Calculated properties

Calculations on DB_In (back bonds to 2 P + 1 O) near the Al2O3/InP interface on the In-terminated (001) face of InP (0.4 Å into the InP from interface 1, the upper cation-terminated (001) face of InP against Al2O3, Fermi level at the VBM of InP, against H2 molecules) with hybrid DFT (HSE06) (remark: one site in one model; includes a wider rearrangement of the stack; not checked against measurements) yield a formation energy from the H-passivated site (charge +1) of -0.82 eV.
With r²SCAN+rVV10, we obtain for the reaction Si-CH3 + HF → Si-F + CH4 of one molecule with one Si-CH3 bond in organosilica glass (SiCOH) with Si:CH3 = 3:2 (model composition Si27C18O45H54) (product geometry after breaking one typical 1.83 Å bond that joined the target Si (neighbors: 3 O, 1 C) to the leaving C (neighbors: 3 H, 1 Si, angles to this bond 110°, 110° and 113°)) (remark: the glass is a bond-switching model) a distance from the attacked Si to the molecule's F of 1.59 Å.
With r²SCAN-D4/SMD//B3LYP-D4, we obtain for the reaction in water with H2O and Zr(OH)3(OSi(OH)3) as reactants and Si(OH)4 and Zr(OH)4 as products (1 molar in pure water, molecules treated as undissociated, explicit solvent omitted) (remark: checked against only a few measurements) a Gibbs energy of reaction at 25 °C of 11.0 kJ/mol.
Calculations on Y-substituted Al0.67Sc0.33N in the layered hexagonal phase, kept flat, with Y at 8.33% cation-site occupancy (wz (0001) in-plane lattice, ε∥ = +2%, 1 SQS, Al28Sc16Y4N48) with r²SCAN+rVV10 yield an effective coordination number of Al of 3.9, a mean bond length of Al of 1.926 Å, an effective coordination number of Sc of 4.5, a mean bond length of Sc of 2.088 Å, an effective coordination number of Y of 4.7 and a mean bond length of Y of 2.202 Å.